DFT results

Q: What does rev-vdW-DF2 give for the reaction Rh(hfac)(CO)2* → Rh(CO)2* + hfac* on Rh(111) precovered with 11.4 Al per nm² (1.57 nm² cell, hfac: hexafluoroacetylacetonate) (remark: the layer has a lower arrangement that the search missed; the surface itself rearranges; the search may have missed a lower arrangement of the layer)?
A: The breaking Rh-C bond distance at the TS is 3.15 angstrom, the abs(ν_imag) at the TS, rigid slab is 47 cm⁻¹, the total net Bader charge of the adsorbed species in the TS geometry is -3.85 e and the ΔZPE‡ (forward) is -0.03 eV.